First-principles data

TiIrPd [Cmcm] was studied in DFT-r2SCAN, where its bare conduction-electron plasma energy Ep equals 4.22 eV, its smallest eigenvalue of the unscreened plasma frequency tensor equals 4.11 eV, its first (lowest) plasmon energy equals 23.30 eV, its solar-weighted absorptance of an optically thick sample equals 40 %, its VLT (10 nm film) equals 11 % and its hyperbolic window width equals 0.00 eV.